DFT results

At the rev-vdW-DF2 level, the decomposition of chemisorbed or physisorbed HCHO to surface-bound CH2 and O on Al/Ru-terminated RuAl(110) shows a C-O distance in the transition state (breaking bond) of 1.82 Å, a magnitude of the transition state's imaginary frequency (rigid slab) of 497 cm-1, a net Bader charge on the adsorbate in the transition state of -1.36 e and a zero-point correction to the forward barrier of -0.08 eV. According to rev-vdW-DF2, the reaction HCHO* → CH2* + O* on Si/Ti-terminated Ti5Si3(0001) (remark: the program warned about an electronic state) has a C-O distance in the transition state (breaking bond) of 1.81 Å, a magnitude of the transition state's imaginary frequency (rigid slab) of 589 cm-1, a net Bader charge on the adsorbate in the transition state of -1.56 e and a zero-point correction to the forward barrier of -0.09 eV.